Calculated properties

Calculations on CH3CH(CH3)CH3_ads on ruthenium (0001) with RPBE//rev-vdW-DF2 (remark: the same calculation in rev-vdW-DF2 missed its lab check) yield an adsorption energy (negative values indicate binding) of 0.26 eV and an E_form using CH4 gas and H2 gas as references of 2.63 eV.
Calculations on pyridine adsorbed on fluorinated α-Al2O3(0001), with 15.3 bridging F per nm² (coverage 0.73 per nm², intact) with RPA+rSE@PBEsol//r²SCAN+rVV10 (remark: not checked against measurements) yield an E_ads (negative for stable adsorption) of -0.30 eV.
Calculations on NH adsorbed on α-cristobalite SiO2(101) with 2.4 –OSi(CH3)3 and 2.4 –OH per nm² (0.61 intact molecules per nm²) with ωB97M-V//r²SCAN+rVV10 (remark: not checked against measurements; one of several forms of this termination; at best metastable, as a reacted form is lower in r2SCAN+rVV10) yield an E_ads (negative for stable adsorption) of -0.40 eV.
With ωB97M-V//r²SCAN+rVV10, we obtain for acetic acid adsorbed on Si(111), with one Cl on each top Si atom (0.87 intact molecules per nm²) (remark: not checked against measurements) an E_ads (negative for stable adsorption) of -0.26 eV.
With RPBE//rev-vdW-DF2, we obtain for N2 adsorbed on C49 TiSi2(021) with Si termination (a < c < b setting) (remark: the same calculation in rev-vdW-DF2 missed its lab check) an adsorption energy (negative values indicate binding) of 0.46 eV and an E_form using NH3 gas and H2 gas as references of 2.07 eV.
With HSE06-D3//r²SCAN+rVV10, we obtain for H adatom on clean m-HfO2(001) (at an adsorbate coverage of 0.95 per square nanometre) (remark: not checked against measurements; the surface is metastable, as it has a lower form) an E_ads (negative for stable adsorption) of -1.60 eV and an adsorption energy relative to ½ H2 of 0.66 eV.
Calculations on N(CH3)3 adsorbed on Mo(110) with rev-vdW-DF2 (remark: this method missed its lab check) yield an adsorption energy (negative values indicate binding) of -1.18 eV and a formation energy relative to CH4(g), NH3(g) and H2(g) of 1.45 eV.
Calculations on Si(nPr)(OMe)3 adsorbed on β-Si3N4(0001) with 6.0 F and 6.0 NH per nm² (coverage 0.67 per nm², intact) with HSE06-D3//r²SCAN+rVV10 (remark: not checked against measurements) yield an E_ads (negative for stable adsorption) of -0.84 eV.
With r²SCAN+rVV10, we obtain for trimethyl(pyrrolidino)silane adsorbed on TiN(111), with a full layer of O in the places of the next N (coverage 1.08 per nm², intact) (remark: not checked against measurements; an idealized termination; a bond of the surface opens) an E_ads (negative for stable adsorption) of -1.49 eV.
Calculations on Rh(CH2CHCH2)3 adsorbed on Rh(111) with an O precoverage of 5.1 nm⁻² (1.57 nm² of surface per periodic cell) with r²SCAN+rVV10//rev-vdW-DF2 (remark: the same calculation in rev-vdW-DF2 missed its lab check on clean surfaces; the slab's lower magnetic state isn't used) yield an adsorption energy (negative values indicate binding) of -1.68 eV.
With RPBE//rev-vdW-DF2, we obtain for AlH3(N(CH3)3) adsorbed on Al/Ni-terminated NiAl(110) precovered with 1.2 iPr-amd per nm² (1.64 nm² cell, iPr-amd: N,N'-diisopropylacetamidinate) (remark: the same calculation in rev-vdW-DF2 missed its lab check on clean surfaces) an adsorption energy (negative values indicate binding) of -0.30 eV.
With rev-vdW-DF2, we obtain for TiCp(OMe)3 adsorbed on bare Cu(111) (coverage 1.14 per nm², intact) (remark: the same calculation in r2SCAN+rVV10 missed its lab check) an E_ads (negative for stable adsorption) of -0.86 eV.